Calculated properties

ZrCl3 (space group #193), under uniaxial strain of +1.5% in the [1-100] direction, other dimensions fixed / PBE+D3(BJ) / mean nearest-neighbor separation 2.545 Å / shortest Zr nearest-neighbour distance 2.544 Å / d_max from Zr to its first coordination shell 2.546 Å
ordered MoS1.75Se0.25 (space group #6), under uniaxial strain of +2.25% in the [010] direction, other dimensions fixed / PBE+D3(BJ) / mean nearest-neighbor separation 2.407 Å / shortest Se nearest-neighbour distance 2.521 Å / d_max from Se to its first coordination shell 2.531 Å
Al3CuNiCo (space group #99), lattice parameters set to PtNiCuAl3 values / DFT (PBEsol) / mean nearest-neighbor separation 2.542 Å / mean distance d_avg of the 14 nearest atoms from the Co site 2.707 Å
NiAs-type MoN (space group #194), under biaxial strain of +2.25% in the (11-20) plane, other dimensions fixed / r2SCAN meta-GGA / mean nearest-neighbor separation 2.207 Å / shortest N nearest-neighbour distance 2.207 Å / d_max from N to its first coordination shell 2.213 Å
In2AlAs2Sb (space group P3m1), -2.4% biaxial strain in the (0001) plane, other dimensions held / DFT (PBEsol) / mean nearest-neighbor separation 2.549 Å / shortest Sb nearest-neighbour distance 2.703 Å / d_max from Sb to its first coordination shell 2.769 Å
In3GaN4 (space group P63mc), +2% biaxial strain in the (10-10) plane, other dimensions held / DFT-LDA / mean nearest-neighbor separation 2.033 Å / shortest Ga nearest-neighbour distance 1.955 Å / d_max from Ga to its first coordination shell 1.981 Å
AsSbSTe2, two-dimensional crystal, under an in-plane biaxial strain of -2% / DFT (PBE) / mean nearest-neighbor separation 2.844 Å / thickness between the outermost atoms 6.794 Å / shortest Sb nearest-neighbour distance 2.888 Å / d_max from Sb to its first coordination shell 2.948 Å
Bi3Mn4As (space group #187), lattice parameters set to Mn4Sb3As values / DFT (PBE) / mean nearest-neighbor separation 2.645 Å / mean distance d_avg of the 6 nearest atoms from the Bi site 2.718 Å
TaPt3S6Se2 (space group P2/m), +2% biaxial strain in the (100) plane, other dimensions held / PBE+D3(BJ) / mean nearest-neighbor separation 2.444 Å / shortest Pt nearest-neighbour distance 2.397 Å / d_max from Pt to its first coordination shell 2.525 Å
Hf2PbBaO6 (space group #123), +6.75% shear deformation between [110] and [001] / DFT (PBEsol) / mean nearest-neighbor separation 2.217 Å / shortest Hf nearest-neighbour distance 2.049 Å / d_max from Hf to its first coordination shell 2.079 Å
ordered Zr0.5Ti0.5Ge (space group #51), +4.5% shear deformation between [010] and [001] / DFT (PBEsol) / mean nearest-neighbor separation 2.694 Å / shortest Ge nearest-neighbour distance 2.694 Å
Sn2Ge2Se5S3, two-dimensional crystal, under an in-plane biaxial strain of -2.4% / DFT (PBEsol) / mean nearest-neighbor separation 2.487 Å / thickness between the outermost atoms 3.170 Å / shortest S nearest-neighbour distance 2.407 Å / d_max from S to its first coordination shell 2.548 Å
ZnZrN2 (space group Ima2), on the lattice of SnZrN2 / DFT (PBEsol) / mean nearest-neighbor separation 1.948 Å / mean distance d_avg of the 3 nearest atoms from the Zn site 1.974 Å
PbSnO2, sheet, +3.2% biaxial strain in its plane / DFT (PBE) / mean nearest-neighbor separation 2.239 Å / thickness between the outermost atoms 2.345 Å / shortest Pb nearest-neighbour distance 2.369 Å / d_max from Pb to its first coordination shell 2.405 Å
SnHfPb2O6 (space group #25), lattice parameters set to Pb2TiSnO6 values / DFT (PBEsol) / mean nearest-neighbor separation 2.101 Å / mean distance d_avg of the 5 nearest atoms from the Hf site 2.007 Å
NiO (space group #64), lattice parameters set to SnO values / rVV10 / mean nearest-neighbor separation 1.938 Å / mean distance d_avg of the 4 nearest atoms from the Ni site 2.185 Å